Relaxed structures from a DFT study of these cases:
- an N dangling bond (backed by two Si and one Ga) with added F near the interface of Si3N4 on the polar faces of GaN
- an N dangling bond (backed by two Si and one Ga) near the interface of Si3N4 on the polar faces of GaN

They can include metastable forms and reference structures, such as a clean host or a free molecule. Learned potentials proposed many of the starting structures, and made any amorphous part.

A periodic cell (FGa75H20N146Si50, charge -2), relaxed in r2SCAN:
292
Lattice="11.4786 0 0 -0.4415 11.4701 0 -0.2932 -0.2245 23.9293" pbc="T T T"
H 7.232 10.306 0.017
N 10.152 1.231 0.445
N 0.024 6.627 0.544
N 9.173 4.402 0.686
N 1.678 0.431 0.834
N 6.985 1.964 0.789
N 3.831 2.713 0.836
N 0.754 3.566 0.836
N 6.124 4.979 0.761
N 2.16 8.856 0.822
N 10.53 9.634 0.775
N 4.296 11.09 0.778
N 3.052 5.777 0.855
N 8.294 7.355 0.922
N 5.257 8.078 0.885
N 7.409 10.404 1.006
Ga 8.729 2.497 1.252
Ga 10.125 7.839 1.344
Ga 9.224 10.972 1.313
Ga 6.52 0.274 1.446
Ga 0.396 1.678 1.357
Ga 5.685 3.17 1.405
Ga 10.941 4.874 1.417
Ga 4.746 6.261 1.411
Ga 1.777 7.029 1.359
Ga 0.834 10.182 1.381
Ga 3.365 0.9 1.451
Ga 2.577 4.087 1.461
Ga 7.837 5.56 1.458
Ga 3.91 9.338 1.488
Ga 6.99 8.616 1.554
N 0.349 1.742 3.329
N 8.787 2.505 3.263
N 10.958 4.833 3.334
N 1.687 7.091 3.339
N 10.097 7.848 3.302
N 9.212 10.939 3.288
N 6.526 0.199 3.395
N 3.468 0.948 3.397
N 5.649 3.261 3.362
N 2.565 4.005 3.4
N 7.866 5.551 3.374
N 4.809 6.319 3.377
N 3.904 9.365 3.404
N 0.808 10.123 3.35
N 6.993 8.615 3.454
Ga 1.675 0.451 3.988
Ga 10.084 1.238 3.99
Ga 7.006 1.996 3.968
Ga 3.896 2.735 4.026
Ga 0.797 3.511 3.996
Ga 9.201 4.267 3.983
Ga 6.094 5.031 4.023
Ga 3.018 5.811 3.985
Ga -0.058 6.605 4.011
Ga 8.341 7.337 4.017
Ga 2.115 8.863 4.02
Ga 10.522 9.649 3.975
Ga 7.448 10.429 4.009
Ga 5.222 8.086 4.062
Ga 4.339 11.158 4.058
N 1.682 0.461 5.947
N 10.085 1.227 5.941
N 7.003 1.988 5.93
N 0.804 3.516 5.941
N 9.204 4.274 5.925
N 3.017 5.814 5.94
N -0.069 6.587 5.946
N 8.33 7.345 5.948
N 10.518 9.65 5.923
N 7.447 10.416 5.949
N 3.9 2.746 5.966
N 6.106 5.035 5.958
N 5.221 8.101 5.99
N 2.125 8.878 5.958
N 4.34 11.16 5.993
Ga 6.558 0.208 6.617
Ga 3.443 0.968 6.623
Ga 0.37 1.734 6.623
Ga 8.76 2.491 6.602
Ga 5.669 3.244 6.603
Ga 2.575 4.03 6.596
Ga 10.97 4.795 6.586
Ga 7.876 5.554 6.571
Ga 4.779 6.306 6.612
Ga 1.705 7.093 6.602
Ga 10.093 7.877 6.596
Ga 6.998 8.633 6.593
Ga 3.885 9.375 6.626
Ga 0.8 10.152 6.621
Ga 9.207 10.918 6.618
N 8.758 2.493 8.544
N 5.666 3.238 8.544
N 2.584 4.033 8.538
N 10.978 4.801 8.519
N 7.871 5.563 8.498
N 4.786 6.298 8.55
N 1.711 7.1 8.535
N 10.094 7.892 8.523
N 6.993 8.639 8.526
N 6.55 0.194 8.564
N 3.449 0.973 8.56
N 0.382 1.74 8.574
N 3.88 9.362 8.555
N 0.805 10.151 8.566
N 9.207 10.921 8.554
Ga 9.201 4.298 9.141
Ga -0.064 6.606 9.143
Ga 8.325 7.355 9.13
Ga 10.093 1.221 9.238
Ga 6.993 1.976 9.213
Ga 3.891 2.755 9.223
Ga 0.831 3.533 9.217
Ga 6.122 5.019 9.172
Ga 3.007 5.812 9.212
Ga 5.229 8.096 9.162
Ga 7.458 10.41 9.246
Ga 4.319 11.148 9.195
Ga 1.7 0.447 9.269
Ga 2.114 8.879 9.255
Ga 10.525 9.674 9.279
N 8.323 7.364 11.036
N 9.193 4.337 11.055
N 6.132 4.985 11.116
N -0.064 6.631 11.054
N 5.236 8.061 11.09
N 4.285 11.104 11.116
N 1.718 0.448 11.202
N 10.095 1.252 11.161
N 6.992 1.962 11.17
N 3.889 2.768 11.166
N 0.841 3.582 11.163
N 3.003 5.823 11.15
N 2.113 8.869 11.204
N 10.514 9.687 11.212
N 7.459 10.409 11.189
Ga 8.787 2.545 11.728
Ga 10.961 4.866 11.652
Ga 7.867 5.617 11.729
Ga 4.795 6.263 11.715
Ga 10.081 7.899 11.711
Ga 7.004 8.614 11.712
Ga 6.497 0.149 11.768
Ga 0.388 1.743 11.832
Ga 5.659 3.21 11.787
Ga 1.663 7.08 11.826
Ga 3.906 9.301 11.77
Ga 3.464 0.959 11.856
Ga 2.588 4.064 11.917
Ga 0.811 10.17 12.063
Ga 9.231 11.019 12.088
F -0.451 11.17 13.208
H 0.482 1.99 13.334
H 3.613 1.11 13.427
N 5.989 -0.026 13.577
N 8.915 2.966 13.568
N 10.79 5.191 13.589
N 8.081 5.783 13.642
N 5.007 6.086 13.61
N 10.005 7.809 13.618
N 6.982 8.27 13.599
N 8.855 0.096 13.811
N 2.924 4.267 13.806
N 1.413 7.103 13.756
N 4.07 8.656 13.759
N 5.544 3.124 13.867
H -0.026 4.524 14.015
N 1.613 9.775 14.01
H 6.518 3.359 14.097
Si 9.137 4.571 14.098
Si 8.411 7.428 14.148
H 4.273 9.601 14.126
Si 5.5 7.594 14.2
Si -0.214 6.828 14.262
Si 4.535 4.632 14.353
H 0.425 2.698 14.462
Si 2.395 8.321 14.505
Si 5.581 1.309 14.613
Si 6.942 11.181 14.574
Si 8.799 1.64 14.65
N 0.525 3.413 15.201
Si 0.821 10.579 15.215
N 7.201 1.377 15.314
Si 2.15 3.892 15.278
N 1.451 0.789 15.508
N 9.194 4.348 15.768
N 10.639 10.568 15.761
N 4.61 0.443 15.934
N 10.044 1.819 15.904
N 3.331 2.709 15.858
N 5.704 7.623 15.917
N 8.477 7.865 15.861
N 6.562 10.168 15.907
N -0.388 6.785 16.024
N 4.69 4.802 16.089
Si 10.575 3.432 16.185
N 2.814 8.009 16.198
Si -0.189 0.744 16.255
Si 2.953 1.143 16.279
N 1.947 5.241 16.42
H 9.081 5.158 16.362
Si 7.039 8.598 16.424
Si 9.814 7.601 16.902
Si 4.387 7.905 16.913
N 1.321 10.052 16.918
Si 5.257 10.848 16.899
H 6.394 2.033 17.044
Si 4.511 3.306 16.977
Si 3.445 5.375 17.209
Si 0.486 5.731 17.156
Si -0.321 10.19 17.343
N 11.044 4.192 17.631
Si 2.522 9.161 17.597
N 4.264 9.55 17.553
N 5.684 2.344 17.721
H 6.801 6.039 17.84
N 2.557 1.339 17.941
N -0.156 0.313 18.031
N 10.345 8.895 17.984
N 9.391 6.444 18.095
N 4.08 6.669 18.115
N 6.856 0.104 18.176
N 3.49 3.983 18.21
N 7.092 8.758 18.151
H 1.956 0.626 18.325
H 8.755 2.12 18.612
N 0.603 6.716 18.606
Si 7.923 5.987 18.789
Si 2.647 2.718 18.935
Si 7.372 10.347 18.878
Si 5.921 1.257 19.137
Si 10.048 3.872 19.06
N 9.615 2.191 19.154
N 8.342 4.421 19.338
Si 10.351 0.67 19.423
Si 10.557 6.503 19.377
N 2.107 8.833 19.35
N 8.971 10.652 19.532
Si 6.496 8.117 19.709
Si 10.112 9.282 19.663
Si 4.273 6.264 19.829
Si 1.603 7.253 19.944
N 4.97 -0.07 19.957
N 1.273 3.016 19.971
N 3.773 2.302 20.146
N 10.906 4.967 20.093
N 5.423 4.891 20.182
N 7.49 6.853 20.249
N 2.563 5.846 20.287
N 9.897 7.756 20.341
N 4.892 7.912 20.281
N 6.63 9.744 20.317
N 6.381 2.462 20.366
Si 7.101 4.027 20.431
N 2.133 0.303 20.526
Si 1.107 4.643 20.612
N -0.031 9.872 20.631
Si 1.714 10.047 20.59
Si 3.766 0.736 20.794
Si 4.881 3.355 20.753
Si 4.776 9.728 20.801
Si 1.119 1.586 21.057
H -0.386 10.691 21.139
N 10.979 0.924 21.151
Si 8.681 7.361 21.473
H 0.168 8.224 21.536
N 0.704 7.357 21.579
N 3.136 9.863 21.686
Si 7.253 10.083 21.913
N 8.356 0.274 22.158
N 7.355 4.288 22.175
N 0.764 4.821 22.327
N 8.191 8.733 22.33
N 4.511 3.628 22.417
N 9.533 6.017 22.375
N 5.527 10.141 22.408
H 7.557 0.807 22.522
N 4.071 0.931 22.475
Si 9.797 1.251 22.498
N 1.666 2.293 22.542
N 10.111 3.027 22.526
H 5.489 6.115 22.566
Si -0.173 6.23 22.649
Si 8.959 4.388 22.837
Si 5.78 4.715 22.938
Si 3.42 2.398 23.043
Si 0.372 3.344 23.043
Si 4.046 10.82 22.956
H 1.926 8.63 23.729
H 10.165 9.394 23.683
H 7.947 7.29 23.841
H 5.003 7.91 23.795

A periodic cell (FGa75H20N146Si50), relaxed in HSE06:
292
Lattice="11.4786 0 0 -0.4415 11.4701 0 -0.2932 -0.2245 23.9293" pbc="T T T"
H 7.256 10.295 0.024
N 10.161 1.233 0.449
N 0.027 6.631 0.542
N 9.181 4.405 0.685
N 6.995 1.965 0.817
N 3.839 2.716 0.838
N 0.761 3.568 0.837
N 6.132 4.981 0.761
N 2.169 8.857 0.831
N 10.539 9.636 0.788
N 4.304 11.091 0.777
N 1.687 0.433 0.861
N 3.058 5.776 0.881
N 8.306 7.357 0.93
N 5.268 8.078 0.896
N 7.42 10.402 1.012
Ga 8.741 2.5 1.253
Ga 10.136 7.84 1.35
Ga 9.233 10.972 1.319
Ga 6.531 0.269 1.446
Ga 0.405 1.683 1.358
Ga 5.692 3.174 1.406
Ga 10.949 4.876 1.412
Ga 4.755 6.261 1.414
Ga 1.782 7.029 1.36
Ga 0.843 10.181 1.389
Ga 3.379 0.904 1.45
Ga 2.583 4.083 1.465
Ga 7.845 5.561 1.455
Ga 3.919 9.338 1.487
Ga 7.001 8.614 1.56
N 0.358 1.74 3.336
N 8.802 2.502 3.271
N 10.97 4.829 3.333
N 1.697 7.085 3.346
N 10.111 7.843 3.312
N 9.225 10.935 3.299
N 6.539 0.192 3.401
N 3.483 0.947 3.401
N 5.658 3.259 3.367
N 2.575 3.997 3.407
N 7.878 5.545 3.376
N 4.822 6.313 3.384
N 3.917 9.361 3.406
N 0.821 10.118 3.362
N 7.008 8.61 3.464
Ga 1.69 0.45 3.973
Ga 10.097 1.234 3.99
Ga 7.016 1.994 3.95
Ga 3.907 2.731 4.026
Ga 0.807 3.508 3.992
Ga 9.216 4.265 3.977
Ga 6.107 5.026 4.019
Ga 3.03 5.803 3.975
Ga -0.044 6.595 4.008
Ga 8.355 7.328 4.009
Ga 2.131 8.855 4.012
Ga 10.536 9.643 3.972
Ga 7.461 10.424 4.005
Ga 5.234 8.079 4.053
Ga 4.349 11.154 4.051
N 1.701 0.454 5.946
N 7.014 1.983 5.924
N 0.819 3.506 5.948
N 9.223 4.269 5.928
N 3.032 5.798 5.942
N 8.349 7.332 5.949
N 10.539 9.638 5.934
N 10.101 1.218 5.956
N 3.912 2.737 5.978
N 6.124 5.025 5.962
N -0.052 6.569 5.952
N 5.235 8.088 5.987
N 2.147 8.863 5.958
N 7.462 10.408 5.959
N 4.351 11.153 5.994
Ga 6.566 0.207 6.589
Ga 3.457 0.959 6.617
Ga 0.395 1.726 6.607
Ga 8.766 2.49 6.577
Ga 5.683 3.237 6.593
Ga 2.587 4.018 6.594
Ga 10.987 4.778 6.586
Ga 7.893 5.543 6.563
Ga 4.793 6.292 6.597
Ga 1.723 7.077 6.586
Ga 10.112 7.857 6.576
Ga 7.012 8.613 6.565
Ga 3.907 9.364 6.608
Ga 0.832 10.145 6.591
Ga 9.225 10.904 6.603
N 8.761 2.493 8.529
N 5.681 3.227 8.548
N 11 4.772 8.538
N 7.891 5.552 8.501
N 4.8 6.279 8.544
N 1.73 7.079 8.529
N 10.121 7.865 8.518
N 7.008 8.611 8.509
N 3.912 9.35 8.549
N 6.556 0.193 8.551
N 3.46 0.959 8.574
N 0.411 1.721 8.579
N 2.59 4.013 8.553
N 0.856 10.14 8.553
N 9.232 10.895 8.577
Ga 9.214 4.289 9.139
Ga -0.037 6.577 9.132
Ga 8.346 7.341 9.112
Ga 5.246 8.071 9.139
Ga 10.105 1.246 9.153
Ga 7.004 1.969 9.201
Ga 3.908 2.744 9.213
Ga 0.848 3.508 9.235
Ga 6.139 5.009 9.159
Ga 3.026 5.792 9.198
Ga 2.156 8.848 9.215
Ga 10.599 9.625 9.194
Ga 7.431 10.383 9.153
Ga 4.333 11.136 9.181
Ga 1.721 0.43 9.27
N 8.357 7.366 11.027
N 10.087 1.244 11.103
N 9.208 4.316 11.065
N 6.153 4.978 11.11
N 3.02 5.795 11.143
N -0.04 6.606 11.051
N 5.263 8.041 11.076
N 7.441 10.383 11.139
N 4.305 11.088 11.117
N 7.005 1.949 11.175
N 3.904 2.751 11.168
N 0.841 3.52 11.227
N 2.171 8.82 11.174
N 10.637 9.66 11.188
N 1.73 0.413 11.256
Ga 9.236 10.911 11.497
Ga 8.782 2.538 11.745
Ga 10.97 4.849 11.662
Ga 7.884 5.612 11.722
Ga 4.81 6.246 11.709
Ga 10.111 7.862 11.714
Ga 7.014 8.573 11.704
Ga 6.501 0.153 11.768
Ga 0.374 1.708 11.843
Ga 5.673 3.214 11.779
Ga 1.688 7.042 11.819
Ga 3.95 9.275 11.753
Ga 3.506 0.957 11.85
Ga 2.612 4.048 11.922
Ga 0.957 10.088 11.999
H 0.218 1.551 13.381
H 3.747 1.155 13.455
F 9.399 10.849 13.526
N 5.99 -0.021 13.582
N 8.925 2.991 13.585
N 10.799 5.211 13.592
N 8.086 5.806 13.635
N 5.014 6.102 13.605
N 10.001 7.825 13.613
N 6.976 8.299 13.599
N 1.399 7.142 13.738
N 4.05 8.683 13.746
N 2.934 4.285 13.801
N 5.539 3.14 13.857
N 8.79 0.202 14.029
H -0.024 4.543 14.027
N 1.539 9.825 13.973
H 6.509 3.362 14.1
Si 9.154 4.609 14.093
H 4.265 9.622 14.114
Si 8.405 7.447 14.152
Si 5.489 7.612 14.2
Si -0.22 6.85 14.265
Si 4.537 4.653 14.357
H 0.436 2.655 14.484
Si 2.373 8.354 14.487
Si 5.488 1.338 14.571
Si 6.836 11.191 14.679
Si 8.78 1.798 14.798
N 0.54 3.412 15.162
N 7.168 1.402 15.286
Si 2.163 3.915 15.273
Si 0.856 10.603 15.275
N 1.468 0.816 15.52
N 10.655 10.632 15.744
N 3.347 2.73 15.844
N 9.207 4.355 15.759
N 4.598 0.452 15.931
N 5.684 7.64 15.912
N 8.464 7.885 15.86
N 10.069 1.872 15.966
N -0.396 6.806 16.017
N 6.518 10.166 15.96
N 4.682 4.821 16.09
Si 10.614 3.482 16.191
N 2.795 8.051 16.174
Si -0.16 0.788 16.302
Si 2.967 1.176 16.298
H 9.039 5.131 16.383
N 1.937 5.262 16.404
Si 7.021 8.591 16.45
Si 9.802 7.609 16.906
Si 4.364 7.926 16.906
N 1.3 10.051 16.918
Si 4.509 3.33 16.984
Si 5.222 10.863 16.951
H 6.373 2.028 17.058
Si 3.431 5.391 17.207
Si 0.485 5.766 17.16
Si -0.349 10.208 17.341
N 11.065 4.234 17.629
Si 2.502 9.162 17.616
N 4.232 9.561 17.561
N 5.661 2.344 17.721
H 6.803 6.06 17.849
N 2.548 1.369 17.941
N -0.151 0.325 18.04
N 10.316 8.916 17.969
N 9.392 6.448 18.092
N 4.05 6.695 18.104
N 6.826 0.119 18.185
N 3.481 4.002 18.204
N 7.081 8.767 18.163
H 1.97 0.646 18.34
N 0.599 6.753 18.596
H 8.723 2.16 18.726
Si 7.925 6.003 18.801
Si 7.356 10.364 18.885
Si 2.656 2.736 18.95
N 9.643 2.22 19.148
Si 10.058 3.9 19.064
Si 5.889 1.28 19.158
N 8.35 4.437 19.341
N 2.096 8.847 19.349
Si 10.353 0.691 19.442
Si 10.56 6.525 19.378
N 8.962 10.677 19.517
Si 6.493 8.125 19.725
Si 10.098 9.303 19.659
Si 4.266 6.279 19.826
Si 1.594 7.268 19.948
N 4.966 -0.065 19.959
N 1.288 3.036 19.981
N 3.805 2.296 20.126
N 10.922 4.992 20.088
N 5.418 4.907 20.179
N 2.556 5.863 20.279
N 7.489 6.861 20.256
N 9.887 7.776 20.332
N 4.886 7.924 20.274
N 6.627 9.754 20.322
N 6.389 2.486 20.362
Si 7.102 4.053 20.436
N 2.129 0.321 20.515
Si 1.116 4.665 20.62
N -0.036 9.891 20.612
Si 1.708 10.066 20.588
Si 3.762 0.735 20.803
Si 4.888 3.367 20.758
Si 4.773 9.741 20.804
Si 1.123 1.603 21.062
H -0.39 10.707 21.126
N 10.984 0.934 21.155
Si 8.681 7.372 21.477
H 0.146 8.225 21.51
N 0.689 7.364 21.559
N 3.133 9.888 21.676
Si 7.253 10.094 21.917
N 8.363 0.28 22.163
N 7.359 4.302 22.174
N 0.766 4.832 22.329
N 8.187 8.742 22.329
N 4.514 3.633 22.416
N 9.535 6.027 22.37
N 5.524 10.149 22.403
H 7.562 0.82 22.505
N 4.069 0.939 22.478
Si 9.802 1.257 22.512
N 1.672 2.304 22.545
N 10.117 3.033 22.531
H 5.486 6.117 22.566
Si -0.177 6.235 22.646
Si 8.964 4.395 22.839
Si 5.783 4.72 22.939
Si 3.424 2.407 23.046
Si 0.375 3.353 23.045
Si 4.048 10.83 22.956
H 1.931 8.634 23.741
H 10.176 9.396 23.699
H 5.017 7.906 23.808
H 7.963 7.291 23.851

A periodic cell (FGa75H20N146Si50, charge -2), relaxed in HSE06:
292
Lattice="11.4786 0 0 -0.4415 11.4701 0 -0.2932 -0.2245 23.9293" pbc="T T T"
H 7.236 10.302 0.017
N 10.154 1.231 0.446
N 0.021 6.628 0.538
N 9.174 4.403 0.682
N 6.988 1.963 0.807
N 3.832 2.713 0.833
N 0.755 3.566 0.832
N 6.126 4.98 0.757
N 2.16 8.857 0.829
N 10.531 9.635 0.783
N 4.298 11.086 0.772
N 1.679 0.431 0.853
N 3.051 5.777 0.875
N 8.297 7.357 0.924
N 5.259 8.078 0.893
N 7.41 10.402 1.005
Ga 8.732 2.498 1.253
Ga 10.127 7.839 1.349
Ga 9.224 10.972 1.316
Ga 6.522 0.27 1.448
Ga 3.37 0.9 1.449
Ga 0.397 1.68 1.358
Ga 5.685 3.172 1.405
Ga 10.943 4.874 1.411
Ga 4.748 6.26 1.414
Ga 1.774 7.029 1.361
Ga 0.834 10.181 1.39
Ga 2.576 4.083 1.461
Ga 7.838 5.561 1.454
Ga 3.911 9.338 1.491
Ga 6.992 8.616 1.559
N 0.348 1.743 3.33
N 8.79 2.506 3.264
N 10.959 4.833 3.33
N 1.685 7.091 3.342
N 10.098 7.847 3.306
N 9.212 10.939 3.291
N 6.527 0.197 3.397
N 3.471 0.947 3.397
N 5.65 3.262 3.363
N 2.565 4.003 3.401
N 7.867 5.55 3.372
N 4.811 6.319 3.381
N 3.904 9.364 3.406
N 0.807 10.122 3.357
N 6.995 8.614 3.458
Ga 1.677 0.452 3.985
Ga 10.084 1.238 3.992
Ga 7.006 1.996 3.964
Ga 3.897 2.734 4.026
Ga 0.797 3.511 3.996
Ga 9.203 4.268 3.983
Ga 6.095 5.03 4.024
Ga 3.018 5.81 3.982
Ga -0.058 6.603 4.013
Ga 8.342 7.335 4.019
Ga 2.116 8.862 4.022
Ga 10.522 9.648 3.978
Ga 7.449 10.428 4.012
Ga 5.223 8.085 4.065
Ga 4.34 11.157 4.06
N 1.683 0.46 5.947
N 10.085 1.226 5.942
N 7.003 1.987 5.928
N 0.804 3.516 5.942
N 9.205 4.274 5.925
N 3.018 5.813 5.939
N -0.07 6.586 5.948
N 10.518 9.649 5.925
N 3.9 2.745 5.967
N 6.107 5.034 5.959
N 8.33 7.344 5.95
N 5.221 8.099 5.992
N 2.126 8.876 5.96
N 7.447 10.415 5.952
N 4.341 11.158 5.995
Ga 6.558 0.207 6.617
Ga 3.444 0.967 6.622
Ga 0.371 1.734 6.622
Ga 8.759 2.49 6.601
Ga 5.67 3.243 6.603
Ga 2.576 4.029 6.595
Ga 10.97 4.794 6.586
Ga 7.877 5.552 6.573
Ga 4.779 6.304 6.612
Ga 1.706 7.091 6.603
Ga 10.093 7.875 6.598
Ga 6.999 8.631 6.595
Ga 3.886 9.373 6.627
Ga 0.801 10.151 6.62
Ga 9.207 10.917 6.619
N 8.758 2.492 8.543
N 5.667 3.237 8.544
N 2.584 4.032 8.537
N 10.978 4.8 8.52
N 7.871 5.561 8.5
N 1.71 7.098 8.536
N 10.094 7.891 8.525
N 6.992 8.637 8.528
N 6.551 0.194 8.565
N 3.45 0.971 8.56
N 0.382 1.738 8.572
N 4.785 6.296 8.55
N 3.88 9.36 8.557
N 0.804 10.149 8.565
N 9.206 10.92 8.556
Ga 9.2 4.296 9.142
Ga -0.065 6.604 9.143
Ga 8.324 7.353 9.131
Ga 10.093 1.22 9.236
Ga 6.993 1.975 9.213
Ga 3.891 2.753 9.221
Ga 0.831 3.532 9.215
Ga 6.122 5.017 9.173
Ga 3.006 5.81 9.213
Ga 5.229 8.094 9.164
Ga 7.457 10.408 9.247
Ga 4.321 11.146 9.195
Ga 1.7 0.445 9.264
Ga 2.113 8.877 9.254
Ga 10.524 9.672 9.28
N 8.321 7.361 11.037
N 9.193 4.335 11.056
N 6.132 4.981 11.116
N -0.066 6.629 11.055
N 5.236 8.057 11.093
N 4.288 11.099 11.116
N 1.72 0.444 11.195
N 10.096 1.253 11.16
N 6.992 1.962 11.17
N 3.889 2.767 11.165
N 0.841 3.583 11.159
N 3.002 5.823 11.152
N 2.112 8.867 11.203
N 10.512 9.685 11.214
N 7.456 10.406 11.191
Ga 8.786 2.543 11.729
Ga 10.96 4.864 11.652
Ga 7.867 5.614 11.729
Ga 4.794 6.258 11.718
Ga 10.078 7.896 11.713
Ga 7.002 8.61 11.715
Ga 6.498 0.149 11.77
Ga 0.392 1.741 11.824
Ga 5.658 3.207 11.787
Ga 1.66 7.08 11.827
Ga 3.904 9.296 11.768
Ga 3.466 0.956 11.85
Ga 2.588 4.062 11.916
Ga 0.81 10.17 12.058
Ga 9.228 11.022 12.084
F -0.446 11.166 13.208
H 0.524 1.981 13.329
H 3.615 1.11 13.427
N 5.99 -0.016 13.58
N 8.918 2.965 13.569
N 10.793 5.187 13.59
N 8.083 5.777 13.641
N 5.01 6.075 13.613
N 9.999 7.799 13.618
N 6.978 8.259 13.602
N 8.851 0.102 13.811
N 2.921 4.269 13.808
N 1.405 7.108 13.757
N 4.067 8.647 13.759
N 5.539 3.116 13.874
H -0.029 4.521 14.02
N 1.616 9.777 14.012
H 6.51 3.353 14.105
Si 9.144 4.569 14.095
H 4.273 9.588 14.126
Si 8.408 7.417 14.15
Si 5.497 7.584 14.2
Si -0.219 6.825 14.262
Si 4.528 4.624 14.358
H 0.432 2.694 14.479
Si 2.392 8.322 14.506
Si 5.582 1.314 14.617
Si 6.939 11.191 14.576
Si 8.802 1.642 14.653
N 0.528 3.413 15.207
Si 0.826 10.582 15.217
N 7.203 1.378 15.317
Si 2.152 3.898 15.284
N 1.454 0.79 15.517
N 9.198 4.346 15.764
N 10.646 10.573 15.763
N 4.613 0.454 15.935
N 10.051 1.821 15.904
N 3.33 2.715 15.859
N 5.702 7.623 15.916
N 8.474 7.862 15.862
N 6.561 10.171 15.906
N -0.394 6.781 16.022
N 4.679 4.802 16.094
Si 10.576 3.433 16.184
N 2.815 8.01 16.199
Si -0.182 0.747 16.258
Si 2.956 1.148 16.283
N 1.94 5.242 16.427
H 9.085 5.152 16.36
Si 7.036 8.6 16.418
Si 9.812 7.6 16.901
Si 4.388 7.909 16.912
N 1.323 10.054 16.916
Si 5.259 10.854 16.897
H 6.38 2.024 17.043
Si 4.503 3.308 16.981
Si 3.439 5.377 17.212
Si 0.474 5.731 17.157
Si -0.317 10.192 17.343
N 4.261 9.554 17.544
N 11.037 4.199 17.63
Si 2.524 9.16 17.591
N 5.673 2.339 17.72
H 6.8 6.049 17.845
N 2.557 1.347 17.941
N -0.153 0.313 18.032
N 10.346 8.895 17.979
N 9.393 6.444 18.096
N 4.078 6.673 18.114
N 7.088 8.763 18.147
N 6.845 0.106 18.175
N 3.492 3.987 18.217
H 1.95 0.636 18.321
H 8.755 2.127 18.633
N 0.599 6.718 18.602
Si 7.925 5.992 18.791
Si 2.651 2.719 18.94
Si 7.367 10.351 18.871
Si 5.909 1.262 19.135
Si 10.049 3.881 19.059
N 9.625 2.198 19.152
N 8.343 4.427 19.342
N 2.108 8.833 19.343
Si 10.355 0.674 19.423
Si 10.557 6.51 19.378
N 8.968 10.657 19.523
Si 6.495 8.12 19.704
Si 10.108 9.288 19.653
Si 4.271 6.268 19.825
Si 1.599 7.254 19.935
N 4.972 -0.067 19.956
N 1.278 3.024 19.974
N 3.776 2.297 20.148
N 10.909 4.973 20.092
N 5.421 4.897 20.191
N 7.489 6.856 20.247
N 2.56 5.852 20.282
N 9.892 7.764 20.339
N 4.893 7.918 20.274
N 6.629 9.747 20.312
N 6.379 2.473 20.357
Si 7.096 4.039 20.43
N 2.131 0.306 20.52
Si 1.109 4.653 20.61
N -0.029 9.876 20.616
Si 1.715 10.05 20.576
Si 3.764 0.729 20.797
Si 4.882 3.355 20.752
Si 4.779 9.736 20.793
Si 1.123 1.593 21.053
H -0.381 10.694 21.124
N 10.983 0.926 21.151
Si 8.677 7.364 21.468
H 0.152 8.215 21.508
N 0.693 7.352 21.56
N 3.14 9.877 21.672
Si 7.256 10.083 21.906
N 8.364 0.269 22.161
N 7.356 4.29 22.172
N 0.763 4.823 22.324
N 8.183 8.73 22.328
N 4.514 3.624 22.416
N 9.53 6.019 22.37
N 5.528 10.144 22.398
H 7.564 0.805 22.51
N 4.067 0.93 22.476
Si 9.803 1.249 22.503
N 1.667 2.296 22.541
N 10.112 3.026 22.529
H 5.481 6.11 22.564
Si -0.18 6.227 22.638
Si 8.96 4.388 22.835
Si 5.78 4.712 22.933
Si 4.049 10.821 22.949
Si 3.42 2.398 23.039
Si 0.371 3.346 23.04
H 1.923 8.635 23.739
H 10.167 9.393 23.694
H 7.955 7.295 23.845
H 5.007 7.909 23.805
